When CsSi (I41/acd) is calculated with r2SCAN, the E_hull is 13 meV/atom, the energy of cohesion is 2.83 eV atom⁻¹ and the density ρ is 3.54 g/cm^3.

We ran r2SCAN on Y3Sc2Al3 (Immm) and found that its net magnetization is 0.00 μ_B/atom.

When Ba₂Au₅Al₅ (Amm2, no. 38) is calculated with r2SCAN, the width of the photon-energy range with hyperbolic dispersion is 0.00 eV and the avg. Im ε_inter for λ from 800 to 2500 nm is 36.

When LiAgPtF6 (P-31c) is calculated with r²SCAN shifted to the HSE06 gap, the zero-frequency electronic refractive index is 1.75, the optical permittivity ε_opt is 3.07, the index of refraction n for 589 nm light is 1.82, the Δn (long-wavelength limit) is 0.017, the double refraction for 589 nm light is 0.033 and the Abbe's number is 12.

We ran r2SCAN on Mg₂MoPd₉ (P4/mmm, no. 123) and found that its volume is 15.1 Å3/atom.

We ran r²SCAN+U on CrHfF₆ (I4/mmm, no. 139) and found that its m_e* in the ab plane is 1.4 m₀.

We ran r2SCAN on SrPdCu (Imma, no. 74) and found that its number of electrons in occupied 4d states per Pd atom is 9.6, its mean energy of the filled palladium 4d states measured from the Fermi level is -3.13 eV, its number of electrons in occupied 3d states per Cu atom is 9.8 and its mean energy of the filled copper 3d states measured from the Fermi level is -2.95 eV.

When BaPtSn2Si (I4mm) is calculated with r2SCAN, the spectral reflectance R(λ) at 450 nm is 55 %, the spectral reflectance R(λ) at 550 nm is 52 %, the spectral reflectance R(λ) at 633 nm is 51 % and the spectral reflectance R(λ) at 650 nm is 50 %.

We ran r2SCAN on RhPd₃Zn₄ (Pmmm, no. 47) and found that its real part of the dielectric constant at a wavelength of 633 nm is -5.7 and its imaginary dielectric function ε_2(633 nm) is 15.

When Ta3Fe5B2 (P4/mbm) is calculated with r2SCAN, the E_form is -0.26 eV atom⁻¹.

We ran r²SCAN+U on Ca₂LuWO₆ (C2/m, no. 12) and found that its d_NN(W–O) is 1.93 angstrom, its d_NN(Lu–O) is 2.16 angstrom and its d_NN(Ca–O) is 2.37 angstrom.

When TlSbSiSe₄ (P2₁/m, no. 11) is calculated with r²SCAN+rVV10, the volume is 27.7 Å3/atom.

When RbBa₂Ni₂F₉ (R3m, no. 160) is calculated with r²SCAN+U, the mean Bader basin volume V_Bader of Rb is 21.7 Å³, the mean Bader basin volume V_Bader of Ba is 22.6 Å³, the mean Bader basin volume V_Bader of Ni is 8.7 Å³ and the mean Bader basin volume V_Bader of F is 13.1 Å³.

We ran r2SCAN on Hf₃Ni₂Zn₃ (P-62m, no. 189) and found that its second-order elastic constant C11 is 173 GPa, its second-order elastic constant C12 is 102 GPa, its second-order elastic constant C13 is 123 GPa, its second-order elastic constant C33 is 166 GPa and its second-order elastic constant C44 is 76.5 GPa.

When Sc₄RhPdGa₂ (R-3m, no. 166) is calculated with r2SCAN, the V_zz at the Ga nucleus is 0.20 ×10²¹ V/m², the EFG asymmetry parameter η at the Ga site is 0.00, the magnitude of e²qQ/h at the Ga site is 0.834 MHz and the highest pure quadrupole resonance frequency of gallium is 0.417 MHz.

We ran r2SCAN on Mg₃RhIr₂Sn₃ (P-62m, no. 189) and found that its number of electrons in occupied 5p states per Sn atom is 3.0 and its mean energy of the filled tin 5p states measured from the Fermi level is -3.64 eV.

We ran r2SCAN on Ti₅AlSb₂ (I4/mcm, no. 140) and found that its absorptive part of the interband relative permittivity at 3 eV is 14 and its absorptive part of the interband relative permittivity at 5 eV is 8.9.

We ran r2SCAN on NiCu₅Al₂ (Pbam, no. 55) and found that its electronic DOS at the Fermi energy is 0.37 per eV per atom.

We ran r2SCAN on Rb₂PbO₃ (Cmc2₁, no. 36) and found that its mean Bader basin volume V_Bader of Rb is 26.1 Å³, its mean Bader basin volume V_Bader of Pb is 17.0 Å³ and its mean Bader basin volume V_Bader of O is 17.7 Å³.

When Rh₃Ga₅ (P-1, no. 2) is calculated with r2SCAN, the d_NN(Rh–Ga) is 2.44 angstrom.

We ran r2SCAN on Mg₁₄AlSi (P-6m2, no. 187) and found that its small-sphere absorption in water over the 400–700 nm range is 5.6 μm²/μm³ and its small-sphere absorption in water over the 700–1350 nm range is 1.5 μm²/μm³.

We ran r2SCAN on Ti₆Nb₃Zn (P2₁/m, no. 11) and found that its volume is 17.3 Å3/atom.

We ran r2SCAN on TiNiRuGa (F-43m, no. 216) and found that its bare intraband plasma frequency ħω_p is 3.58 eV, its lowest-energy plasmon is 16.07 eV, its solar absorptance at zero transmittance is 48 %, its daylight transmission at 10 nm thickness is 20 % and its avg. Im ε_inter for λ from 800 to 2500 nm is 21.

When CrMnAlB₂ (Amm2, no. 38) is calculated with r2SCAN, the second-order elastic constant C44 is 166 GPa, the second-order elastic constant C55 is 166 GPa and the second-order elastic constant C66 is 206 GPa.

We ran r²SCAN+rVV10 on K₂RuBr₆ (C2/m, no. 12) and found that its E_hull is 0.0 meV/atom, its energy of cohesion is 3.06 eV atom⁻¹ and its density ρ is 4.13 g/cm^3.

When Rb₂LiTaTe₄ (Fddd, no. 70) is calculated with r²SCAN+rVV10, the calculated lowest direct bandgap is 1.46 eV and the calculated E_g (with SOC) is 1.40 eV.

When HfZrFeGe2 (C2/m) is calculated with r2SCAN (remark: metallic, and in good metals electrons carry most of the heat), the Pugh's ratio B/G is 1.73, the v_l is 5.20 km/s, the transverse acoustic velocity is 2.97 km/s, the mean acoustic wave velocity is 3.30 km/s, the Debye temperature T_D is 382 K and the minimum lattice thermal conductivity κ_min is 0.94 W m⁻¹ K⁻¹.

When Rb₃Tb₂YO₆ (C2/m, no. 12) is calculated with r²SCAN shifted to the HSE06 gap, the refractive index n for 589 nm light polarised normal to (001) is 1.81, the refractive index at 589 nm for light polarized along a is 1.88 and the refractive index for 589 nm light polarised parallel to the b-axis is 1.88.

We ran r2SCAN on ScZn (Pnma) and found that its electronic DOS at the Fermi energy is 0.78 per eV per atom.

We ran r2SCAN on SnNb(PO₄)₂ (C2/m, no. 12) and found that its second-order elastic constant C44 is 54.3 GPa, its second-order elastic constant C55 is 35.3 GPa, its second-order elastic constant C66 is 37.0 GPa, its second-order elastic constant C15 is -21.8 GPa, its second-order elastic constant C25 is -29.0 GPa and its second-order elastic constant C35 is -15.4 GPa.

When Sc₅Mo₂C₇ (Cmmm, no. 65) is calculated with r2SCAN, the mean Bader basin volume V_Bader of Sc is 10.2 Å³, the mean Bader basin volume V_Bader of Mo is 16.2 Å³ and the mean Bader basin volume V_Bader of C is 13.2 Å³.

We ran r2SCAN on Cu₂InVS₄ (Ama2, no. 40) and found that its calculated lowest direct bandgap is 1.37 eV.